{"compound": "NpSc2Rb3Te6", "space_group": "C2/m", "method": "r²SCAN+rVV10", "formation enthalpy [eV per atom]": -1.4}
{"compound": "LaYH2Cl4", "space_group": "P-6m2", "method": "r²SCAN+rVV10", "formation enthalpy [eV per atom]": -2.1}
{"compound": "ZnAuFe", "space_group": "P4/nmm", "method": "DFT-r2SCAN", "formation enthalpy [eV per atom]": -0.1}
{"compound": "AlFe2B2", "space_group": "P4/mbm", "method": "DFT-r2SCAN", "formation enthalpy [eV per atom]": -0.3}
{"compound": "Sc8Ge3PTe4", "space_group": "R-3m", "method": "DFT-r2SCAN", "formation enthalpy [eV per atom]": -1.3}
{"compound": "Rh3Ni3MgP4", "space_group": "P-6m2", "method": "DFT-r2SCAN", "formation enthalpy [eV per atom]": -0.7}
{"compound": "Ag2Mn2AlS6", "space_group": "C2/m", "method": "DFT-r2SCAN", "formation enthalpy [eV per atom]": -0.7}
{"compound": "Hf3VS8", "space_group": "C2/m", "method": "r²SCAN+rVV10", "formation enthalpy [eV per atom]": -1.6}
{"compound": "Sr2InIrO6", "space_group": "P21/c", "method": "DFT-r2SCAN", "formation enthalpy [eV per atom]": -2.1}
{"compound": "La4RuZn3", "space_group": "I4/mmm", "method": "DFT-r2SCAN", "formation enthalpy [eV per atom]": -0.3}
{"compound": "C6H9N3OS", "space_group": "P2_1/c", "method": "r²SCAN+rVV10", "formation enthalpy [eV per atom]": -0.2}
{"compound": "Ni12Nd2P7", "space_group": "P-6", "method": "DFT-r2SCAN", "formation enthalpy [eV per atom]": -0.8}
{"compound": "MgAgKBr4", "space_group": "P2_1/m", "method": "r²SCAN+rVV10", "formation enthalpy [eV per atom]": -1.4}
{"compound": "Ta2Mn3Si", "space_group": "P63/mmc", "method": "DFT-r2SCAN", "formation enthalpy [eV per atom]": -0.3}
{"compound": "InNbTi3", "space_group": "Cmcm", "method": "DFT-r2SCAN", "formation enthalpy [eV per atom]": -0.1}
{"compound": "Lu5Gd3O12", "space_group": "P1", "method": "DFT-r2SCAN", "formation enthalpy [eV per atom]": -3.8}
{"compound": "Bi2OF4", "space_group": "C2/c", "method": "DFT-r2SCAN", "formation enthalpy [eV per atom]": -2.3}
{"compound": "La6Sn2Te3Se", "space_group": "C2/m", "method": "r²SCAN+rVV10", "formation enthalpy [eV per atom]": -1.6}
{"compound": "KAc2IrO8", "space_group": "P2/m", "method": "DFT-r2SCAN", "formation enthalpy [eV per atom]": -2.0}
{"compound": "strontium monocarbide", "space_group": "C2/m", "method": "r²SCAN+rVV10", "formation enthalpy [eV per atom]": -0.1}
{"compound": "Zn2NiZr", "space_group": "Pmmn", "method": "DFT-r2SCAN", "formation enthalpy [eV per atom]": -0.3}
{"compound": "Bi2Sc5", "space_group": "Cmcm", "method": "DFT-r2SCAN", "formation enthalpy [eV per atom]": -0.6}
{"compound": "Ti3Ga2N", "space_group": "P4132", "method": "DFT-r2SCAN", "formation enthalpy [eV per atom]": -1.0}
{"compound": "Y6CTe2", "space_group": "P2_1/c", "method": "r²SCAN+rVV10", "formation enthalpy [eV per atom]": -0.8}
{"compound": "Pd2NiCr", "space_group": "P4/mmm", "method": "DFT-r2SCAN", "formation enthalpy [eV per atom]": -0.1}
{"compound": "NaRh2GeAs", "space_group": "I4mm", "method": "DFT-r2SCAN", "formation enthalpy [eV per atom]": -0.6}
{"compound": "CeSrLiS3", "space_group": "Pnma", "method": "DFT-r2SCAN", "formation enthalpy [eV per atom]": -2.2}
{"compound": "Ir3MnV2", "space_group": "Cmmm", "method": "DFT-r2SCAN", "formation enthalpy [eV per atom]": -0.6}
{"compound": "Fe2Pt8Cu", "space_group": "C2/m", "method": "DFT-r2SCAN", "formation enthalpy [eV per atom]": -0.2}
{"compound": "GaPdRhNi", "space_group": "F-43m", "method": "DFT-r2SCAN", "formation enthalpy [eV per atom]": -0.4}
{"compound": "MnTb3B7", "space_group": "Cmcm", "method": "DFT-r2SCAN", "formation enthalpy [eV per atom]": -0.6}
{"compound": "Zr6Ru5Pd", "space_group": "Immm", "method": "DFT-r2SCAN", "formation enthalpy [eV per atom]": -0.7}